Simulation summary

bare Cu₂O(111) surface, C atom (in CH3; bonded to 3 H, and to O of the surface) of reacted AlMe2(OiPr) (split into C4H10AlO (on Cu and O) and CH3 (on O)), surface concentration Γ = 0.81 nm⁻²
functional: HSE06 ΔSCF on r2SCAN+rVV10 geometries
remark: not checked against measurements; another termination may be more stable; the surface is metastable, as it has a lower form; includes a rearrangement of the slab; other products may be lower; less sure, as electrons probably drifted into a level that the hole pulls down
ΔBE(C 1s) vs. C bonded to 3 H and Al in AlMe2(OiPr)(g): 1.85 eV

Cl-terminated Si(111) (one Cl per top-layer Si atom), C atom (in C4H10AlO; bonded to 3 H and Al) of reacted AlMe2(OiPr) (split into C4H10AlClO (with Cl from the slab, with no bond to the surface) and CH3 (on Si)), surface concentration Γ = 0.87 nm⁻²
functional: HSE06 ΔSCF on r2SCAN+rVV10 geometries
remark: not checked against measurements; other products may be lower
ΔBE(C 1s) vs. C bonded to 3 H and Al in AlMe2(OiPr)(g): -0.65 eV

hydroxylated monoclinic ZrO2(-111), with 4.5 bridging OH per nm², C atom (bonded to 2 F and C) of intact adsorbed hexafluorobutadiene, coverage 0.75 per nm²
functional: r2SCAN ΔSCF on r2SCAN+rVV10 geometries
remark: not checked against measurements
ΔEB(C 1s) relative to C coordinated by 2 F and one C in C₄F₆ gas: -1.89 eV
initial-state contribution to the C 1s core-level shift relative to C bonded to 2 F and C in gas-phase C₄F₆: -0.75 eV
C 1s BE shift due to final-state effects (ref. C bound to 2 F and C in C₄F₆ vapour): -1.14 eV

fully oxygen-covered TiN(111), with the O adatoms extending the N sublattice and a third of them carrying H, C atom (in C12H35HfN4; bonded to 3 H and N; one of 4 alike) of reacted Hf(NEtMe)4 (turned into C12H35HfN4 (with H3 from the slab, on O)), surface concentration Γ = 0.62 nm⁻²
functional: RPBE ΔSCF on r2SCAN+rVV10 geometries
remark: not checked against measurements; an idealized termination; other products may be lower; the hole is probably overscreened in this small cell
core-level C 1s binding-energy shift (relative to C bonded to 3 H and N in gaseous Hf(NEtMe)4, a mean over 4 such atoms, after adding the adsorbate-free surface's work function): -0.41 eV

clean Cu(111), C atom (bonded to 3 H and N; one of 6 alike) of intact adsorbed HfCp(NMe2)3, surface concentration Γ = 0.67 nm⁻²
functional: RPBE ΔSCF on r2SCAN+rVV10 geometries
remark: not checked against measurements
C 1s CLS (ref.: C bonded to 3 H and N in HfCp(NMe2)3 gas, WF of adsorbate-free surface added): -0.47 eV

hydroxylated β-Ga₂O₃(010) at a terminal OH coverage of 5.8 nm⁻² and a bridging OH coverage of 5.8 nm⁻², C atom (in C4H10AlO; bonded to 3 H and C; one of 2 alike) of the adsorbed product of the step O-H* + AlMe2(OiPr) → O-AlMe(OiPr)* + CH4, surface concentration Γ = 0.73 nm⁻²
functional: PBEsol ΔSCF on r2SCAN+rVV10 geometries
remark: not checked against measurements; the product may have lower forms
C 1s XPS chemical shift vs. C bonded to 3 H and one C in gaseous Me2Al(OiPr): -0.65 eV

4H-SiC (P63mc), C on Si's site next to vanadium (V, which isn't a vacancy) on Si's site, 4H polytype, charge +1, on the Si site with 4 C at 1.88 to 1.89 Å and the Si site with 4 C at 1.89 to 1.90 Å, atom: C with 4 C at 1.66 to 1.67 Å, part of the defect
functional: r2SCAN ΔSCF
remark: such values missed their lab check
ΔEB(C 1s) relative to the perfect-crystal C site average: 3.81 eV
initial-state term of ΔEB(C 1s) (reference: mean over C sites in the perfect lattice): 4.01 eV
ΔEB(C 1s) due to final-state effects (vs. site-averaged C in the pristine host): -0.20 eV

a-Al₂O₃ functionalized with OH at 7.2 groups/nm², C atom (bonded to N and 3 C; C-N 1.44 Å, C-C 1.53 to 1.54 Å) of intact adsorbed Mo(NtBu)2(NMe2)2, surface concentration Γ = 0.45 nm⁻²
functional: HSE06 ΔSCF on r2SCAN+rVV10 geometries
remark: not checked against measurements; one small patch, and a learned potential made the glass; the surface is metastable, as it has a lower form; at best metastable, as a reacted form is lower; a bond of the surface opens
core-level C 1s binding-energy shift (relative to C bonded to N and 3 C in gaseous Mo(NtBu)2(NMe2)2): 0.78 eV

p(2×2)-O/Ir(111) (0.25 ML, fcc hollow), C atom (bonded to H and 2 C, and to Ir of the surface; one of 3 alike) of intact adsorbed CpH, surface concentration Γ = 0.98 nm⁻²
functional: r2SCAN ΔSCF on r2SCAN+rVV10 geometries
remark: not checked against measurements; a bond of the surface opens
core-level C 1s binding-energy shift (relative to C bonded to H and 2 C in gaseous CpH, a mean over 3 such atoms, after adding the adsorbate-free surface's work function): -0.74 eV
initial-state part of the C 1s shift (relative to C bonded to H and 2 C in gaseous CpH, a mean over 3 such atoms, after adding the adsorbate-free surface's work function): 2.22 eV
final-state (screening) part of the C 1s shift (relative to C bonded to H and 2 C in gaseous CpH, a mean over 3 such atoms, after adding the adsorbate-free surface's work function): -2.96 eV

clean Ge(100)-p(2×2) with buckled dimers, C atom (bonded to O and 2 C, and to Ge of the surface) of intact adsorbed acetone, surface concentration Γ = 0.78 nm⁻²
functional: PBEsol ΔSCF on r2SCAN+rVV10 geometries
remark: not checked against measurements
core-level C 1s binding-energy shift (relative to C bonded to O and 2 C in gaseous acetone): -3.69 eV

(101) surface of α-cristobalite SiO₂ with a single-silanol density of 4.9 nm⁻², C atom (in a molecule with no bond to the surface; bonded to 2 H and 2 C; one of 2 alike) of intact adsorbed trimethyl(pyrrolidino)silane, surface concentration Γ = 0.61 nm⁻²
functional: HSE06 ΔSCF on r2SCAN+rVV10 geometries
remark: not checked against measurements
core-level C 1s binding-energy shift (relative to C bonded to 2 H and 2 C in gaseous SiMe3(NC4H8)): -0.02 eV

SiO2 on the polar faces of 4H-SiC (model 3), C atom (bonded to 1 P at 1.81 Å and 3 Si at 1.89 to 2.03 Å; bonded to the added P; 1.3 Å into the 4H-SiC from the interface at the Si face (0001) of 4H-SiC) at a Si dangling bond (backed by three C) with P in place of the Si (charge +1; spin moment 1 μB; 0.8 Å into the 4H-SiC from the interface at the Si face (0001) of 4H-SiC) in a stack
functional: HSE06 ΔSCF
remark: atoms' shifts narrowly missed their lab check; one small model of the interface; the mean of any spin-split line
C 1s BE shift vs. the same atom without the defect: 1.34 eV